{"compound": "Mo(110) surface carrying 1.2 adsorbed fluorine atoms per nm², with no termination before adsorption", "system": "reaction HF(g) → F(surface) + 1/2 H2(g), surface unit cell of 0.84 nm²", "method": "r2SCAN+rVV10", "remark": "this method missed its lab check", "mean energy of reaction for building up this coverage from zero [eV]": -1.49}
{"compound": "aqueous oxidation of the Si-Si bond of SiH-Si at a corner of a ten-atom cage cut from silicon and capped with H, as on a (111) face (a cluster model of silicon) by H2O2", "system": "microsolvated by 3 additional waters, 1 mol/L etchant, concerted oxidation", "method": "ωB97M-V/SMD//B3LYP-D4", "remark": "this method missed its lab check", "ΔG‡ at 25 °C (maximum rise in G from the reactants or any prior minimum) [kJ/mol]": 120.9, "base-10 logarithm of the per-bond Eyring rate in s⁻¹ at 25 °C and an etchant concentration of 1 mol L⁻¹": -8.4, "base-10 logarithm of the second-order rate constant per bond in L/(mol·s) from the Eyring equation at 25 °C and infinite dilution": -8.4}
{"compound": "HfO2", "space_group": "Pca21", "system": "vacancy of O next to a vacancy of O, charge +1, spin 1/2, on the O site with 3 Hf at a mean 2.10 Å and the O site with 4 Hf at a mean 2.18 Å, about C1 symmetry, nucleus: Hf with 5 O at 2.03 to 2.22 Å, 3.85 Å from the atom with the most spin", "method": "r2SCAN on HSE06 geometries", "remark": "the electron may be partly the host's own", "spin-up minus spin-down electron count in the atom's Voronoi cell [electrons]": 0.143}
{"compound": "LaF3 bulk", "space_group": "P-3c1", "system": "etch reaction LaF3(s) + CH3OH(g) → LaF2(OCH3)(g) + HF(g)", "method": "HSE06-D3(BJ)//r2SCAN+rVV10", "remark": "only r2SCAN+rVV10 has a lab check's verdict", "total reaction energy per atom removed [eV]": 5.00}
{"compound": "alpha-Al2O3", "space_group": "R-3c", "system": "Au_Al, charge state -2, off-center Au, free-carrier scattering neglected, defect concentration 1×10²⁰ cm⁻³, 300 K, RTA", "method": "HSE06 (partly with r2SCAN force constants) + T-matrix and Boltzmann transport", "remark": "the same calculation in r2SCAN missed its lab check on dopants that give free carriers; the defect's scattering is probably a little low", "frequency at which the cumulative κ_L reaches 50% of its total [THz]": 5.3, "phonon MFP Λ at κ_cum/κ_L = 50% [nm]": 30}
{"compound": "aqueous conversion of [Ti(C3H6NO3)(OH)3(H2O)] (distorted octahedral, singlet, ligand bound by 1 amine N and 1 carboxyl O, protonated at alcohol O) to [Ti(C3H5NO3)(OH)2(H2O)] (octahedral, singlet, ligand bound by 1 alcohol O, 1 amine N and 1 carboxyl O)", "system": "balanced by liquid water; ligand, in any protonation state: L-serinate", "method": "LC-ωPBE-D3(BJ)/SMD//B3LYP-D4 with no outer waters", "remark": "not checked against measurements", "Gibbs energy change under standard-state conditions at 25 °C [kJ/mol]": -1.8}
{"compound": "the reaction Ru(OH)* → RuO* + H* on Ru(10-15)", "method": "rev-vdW-DF2", "d_TS(O-H), breaking bond [Å]": 1.43, "magnitude of the TS imaginary frequency with the slab atoms held fixed [cm^-1]": 1282, "net atomic Bader charges summed over the adsorbate in the transition state [e]": -0.16, "ZPE correction to the forward barrier [eV]": -0.18}
{"compound": "layered hexagonal (held flat) AlN with Mg on 12.5% of the cation sites and Hf on 12.5% of the cation sites", "system": "stress-free, one quasi-random Al36Mg6Hf6N48 cell", "method": "r2SCAN+rVV10", "average Bader charge of Al [e]": 2.52, "average Bader charge of Hf [e]": 2.35, "average Bader charge of Mg [e]": 1.71, "average Bader charge of N [e]": -2.40}
{"compound": "post-reactive complex in the gas-phase reaction of ZrF4 with HI to give ZrF3I and HF", "system": "2S+1 = 1", "method": "ωB97X-D3(BJ)", "H–F separation for the bond created by the reaction [Å]": 0.95, "Mayer bond order of the new H–F bond made by the reaction": 0.88}
{"compound": "amorphous In-Ga oxide (In:Ga = 3:1)", "system": "In atom (bonded to 6 O; 3.58 Å from the defect) at interstitial H (charge -1; as a hydroxyl; nearest metals In at 2.6 Å, Ga at 2.8 Å, Ga at 2.8 Å, In at 2.9 Å and Ga at 3.0 Å)", "method": "HSE06 on r2SCAN geometries", "remark": "such values missed their lab check, which had only other elements; a learned potential made the glass; it may ionize in a larger cell; metals trap two of the electrons, and in HSE06 such forms are almost never as stable as charge +1", "¹¹⁵In C_Q [MHz]": -288}
{"compound": "[Si(C3H2O4)2(OH)(H2O)]- (solvent: water)", "system": "octahedral, singlet, ligand bound by 4 carboxyl O; ligand, in any protonation state: malonate", "method": "B3LYP-D4/C-PCM with no outer waters", "largest harmonic wavenumber [cm^-1]": 3832}
{"compound": "gas-phase reaction SnH3(OtBu) → SnH3(OH) + Me2C=CH2", "method": "transition-state theory on r2SCAN-D4//PBE0-D3(BJ)", "remark": "not checked against measurements", "lg(k∞/s⁻¹) at T = 200 °C": -10.3, "lg(k∞/s⁻¹) at T = 300 °C": -6.1, "lg(k∞/s⁻¹) at T = 400 °C": -3.1}
{"compound": "Ba-doped polar orthorhombic ZrO2 (Pca2₁) with Ba on 3.12% of cation sites and charge-compensating vacancies on 1.56% of O sites", "system": "(001) film, -1% biaxial strain, Zr31BaO63 SQS cell, homogeneous polarization switching via Pbcm with O crossing the cation planes", "method": "r2SCAN+rVV10", "remark": "this method missed its lab check; real films switch at far lower fields", "ideal coercive field from the steepest point of the switching energy profile, forward [MV/cm]": 16.1, "theoretical intrinsic coercivity from the steepest slope of the polarization-reversal path, backward [MV/cm]": 14.7}
{"compound": "the gas-phase dissociation CHFBrI → CHFI + Br", "method": "PBE0-D3(BJ)//ωB97X-D3(BJ)", "remark": "not checked against measurements", "bond dissociation energy D_0 [eV]": 2.70}
{"compound": "(10-14) twin grain boundary in WC-structure TaN", "method": "r2SCAN", "remark": "a lower structure may exist", "distance from the center of the largest interstitial hole to the nearest nucleus [Å]": 2.05}
{"compound": "β-Si3N4(0001) with 6.0 NH2 and 6.0 NH per nm²", "system": "Cl atom (bonded to Al; one of 3 alike) of intact adsorbed AlCl3, coverage 0.67 per nm²", "method": "r2SCAN on r2SCAN+rVV10 geometries", "Bader charge on Cl in the ground state [e]": -0.82, "final-state partial charge on Cl from Bader analysis, including the charge of the core hole [e]": 0.01, "number of electrons gained by the adsorbate on core-hole formation from Bader analysis, which overestimates the charge transfer": 0.09, "initial-state ΔBE(Cl 2p3/2) range across like atoms (max − min) [eV]": 0.16}
{"compound": "the gas-phase dissociative ionization e⁻ + AlO(OH) → Al(OH)⁺ + O + 2 e⁻", "method": "ωB97M-V//ωB97X-D3(BJ)", "remark": "not checked against measurements", "0 K thermochemical threshold energy [eV]": 13.26}
{"compound": "Si", "system": "(Sb_Si–Au_Si) defect complex, overall spin moment 1 μB when the defect charge is +1, 2 μB when it is 0", "method": "r2SCAN", "remark": "the spin is unsure; the carrier changes its orbital on the way; from an extrapolated curve; such barriers missed their lab check, and real ones can be far lower", "height of the crossing point above the initial-state minimum in the configuration coordinate diagram, electron capture at q = +1 [eV]": 0.84, "ΔE_b for hole capture, q = 0 (classical, from potential energy curves along the configuration coordinate) [eV]": 0.05}
{"compound": "Re(0001) with 1.0×10¹⁴ Br/cm² on its terrace", "system": "etch step *ReBr2 + *Br → ReBr3(g) (the Re is an adatom, and takes Br from the terrace), surface unit cell of 1.05 nm²", "method": "rev-vdW-DF2//r2SCAN+rVV10", "remark": "not checked against measurements; the open-shell product is less sure", "desorption energy (E_des) of the gas-phase product [eV]": 5.70, "E_des (from the most stable adsorbed form found) [eV]": 5.84}
{"compound": "clean Cu(111)", "system": "reaction CoCp2 → C10H9Co* + H* (by C-H scission; CoCp2 = bis(cyclopentadienyl)cobalt) at a full inhibitor layer of aniline (bound by aniline → C6H6N* + ½ H2; 5.4 per nm²), 1.48 nm² surface unit cell", "method": "optB88-vdW//r2SCAN+rVV10", "remark": "not checked against measurements; a structure isn't fully relaxed; a surface atom is drawn up, over an unknown barrier; from a constrained structure, not a true saddle", "E_TS relative to the separated reactants [eV]": 2.01, "activation energy E_a referenced to the adsorbed state [eV]": 2.78, "ΔE‡ shift of the TS level by the inhibitor (inhibited − uninhibited, best site on each) [eV]": 1.99}
{"compound": "Ru on Si's site in a stack of amorphous SiO2 between Ru(0001) electrodes with 1.1 more O per nm²", "system": "2.1 Å from the electrode's outermost atomic layer at interface 1, bonded to 4 O, 10.5×10¹³ cm⁻²", "method": "LAK", "remark": "one site in one model; includes another atom's leaving its site; far spins add noise; not checked against measurements", "formation energy at the electrode's Fermi level (against hcp Ru and Si) [eV]": 4.47}
{"compound": "Ruddlesden-Popper Sr2TiO4 supercell (4 f.u.) in which Ca replaces 2 of the Sr atoms", "system": "lowest arrangement found, stress-free, space group Cm, the ideal Ruddlesden-Popper cell's axes a ≤ b", "method": "r2SCAN+rVV10", "remark": "this method missed its lab check; its symmetry isn't settled", "a-axis soft-mode frequency [cm^-1]": 140, "polar soft-mode frequency ω_SM along b [cm^-1]": 27, "soft TO mode frequency for E ∥ c [cm^-1]": 233, "soft-mode fraction of the ionic dielectric constant along a": 0.36, "b-axis soft-mode contribution normalized to the b-axis ionic dielectric constant": 0.26, "soft-mode fraction of the ionic dielectric tensor component ε_ion,cc": 0.12}
{"compound": "free-standing (-111) slab of monoclinic (P21/c) Hf0.5Zr0.5O2 with 6 cation layers", "system": "Hf and Zr in alternate planes, bare, doped with 1 La for Hf and 1 interstitial H per 44 Å² cell, dopants in the middle layers", "method": "PBEsol on r2SCAN+rVV10 geometries", "remark": "not checked against measurements", "solution energy with chemical potentials set by H2O, hexagonal La2O3 and monoclinic HfO2 [eV per La]": 0.731, "vacuum-level step change abs(ΔE_vac(doped) − ΔE_vac(undoped)) [eV]": 0.60}
{"compound": "ZrO2", "space_group": "Pca21", "system": "Mn_Zr, under the most favourable growth conditions for the dopant, Δμ_Mn = -2.88 eV and Δμ_Zr = -7.88 eV relative to the elemental phases", "method": "r2SCAN with HSE06 band edges", "remark": "not checked against measurements", "defect formation energy ΔH_D,q (q = +1, E_F = E_V) [eV]": 0.46, "defect formation energy ΔH_D,q (q = 0, E_F = E_V) [eV]": 1.35, "defect formation energy ΔH_D,q (q = -1, E_F = E_V) [eV]": 3.65, "defect formation energy ΔH_D,q (q = -2, E_F = E_V) [eV]": 6.64, "ΔH_f (E_F = E_VBM + E_g/2) [eV]": 0.90}